Calculated properties

compound, symmetry, system, theory, remark, result, measured
1T-SnSe2, P-3m1, "Cl substituting for Se, 1 in 18", r2SCAN+D3(BJ), doubtful, energy of substitution -0.78 eV, -
Hf, Fm-3m, "(110) surface, 18.7 Å film", DFT-PBEsol, -, average DOS within approximately ±0.2 eV of the Fermi level 1.397 states/eV per atom, -
ordered In0.625Ga0.375Te, No. 5, -, SCAN, -, calculated band gap Eg 0.44 eV, -
In3Al3Se4Te2, -, two-dimensional (2D) nanosheet, DFT-r2SCAN, -, directional harmonic mean hole mass ⟨1/mh*⟩⁻¹ 0.291 m0, -
HfSn3O8, No. 21, "neutral tin vacancy (site 2 of 2), 36-site supercell", DFT-r2SCAN, -, average outward relaxation of the first-neighbor shell around the defect 0.128 angstrom; maximum host-atom displacement 0.395 angstrom, -
B4PN3, No. 221, -, DFT-PBE, -, bulk modulus 263 GPa, -
CoAl, -, "(110) film, about 10 Å thick, with Hf for the outermost Al", DFT-PBE, -, electron work function 4.07 eV, -
δ3-molybdenum mononitride, -, "neutral hydrogen interstitial, 32-site supercell, μ_N at the N-rich limit", DFT (LDA), doubtful: it includes the strain energy of another functional's geometry, E_f 1.57 eV, -
(10-10)-oriented titanium(III) nitride surface, No. 194, 5.0 Å thick film, DFT-PBE, -, electron work function 3.20 eV, TiN (Fm-3m): work function 4.6 eV
NiSePS2, No. 5, -, PBE+D3(BJ), -, mean atomic volume 18.6 Å³/atom, -
FeNiB2, No. 26, "sulfur substitutional on boron (site 1 of 2), dopant: S, 25%", DFT-PBEsol, -, average DOS within approximately ±0.4 eV of the Fermi level 0.637 states/eV per atom; electron spin polarization in an energy window around EF -35.40 %; net spin magnetic moment per cell 2.721 μ_B; maximum local spin moment 1.440 μ_B, -
GeSi4C, No. 156, -, DFT-PBEsol, -, formation energy 0.30 eV atom⁻¹, -
Hf3ZrS5Se3, No. 6, "two-dimensional (2D) nanosheet, 2-layer", DFT (LDA), -, ionization potential 6.07 eV, -
ordered AlP0.5As0.5, No. 160, -, DFT (LDA), -, average ε∞ 9.038; isotropically averaged refractive index n(λ → ∞) 3.006; birefringence (ne − no) 0.000, -
Si4Ge2CSn, No. 8, -, DFT-PBE, -, mass density 4.039 g/cm^3; average nearest-neighbour interatomic distance 2.218 angstrom; a-axis lattice constant 26.09 angstrom; cell parameter along the b axis 3.804 angstrom; lattice constant c 6.655 angstrom; conventional-cell β 104.8 °, -
(100)-oriented TiSnO4 surface, No. 119, 7.6 Å thick film, DFT-PBE, -, calculated minimum direct energy gap 3.285 eV, -